First-principles data

## Rb3TaO8 (I-42m)
DFT-r2SCAN results
bulk modulus: 34 GPa

## Ti2CrN3 (Immm), (001) surface, 13.2 Å film
DFT-PBEsol results
density of states within about 0.2 eV of the Fermi level: 0.392 states/eV per atom
spin polarisation near the Fermi level: -4.56 %
largest spin moment on one atom: 2.119 μB